Computed values

VFeRuAl in F-43m was studied in r2SCAN, where its E_f equals -0.47 eV atom⁻¹.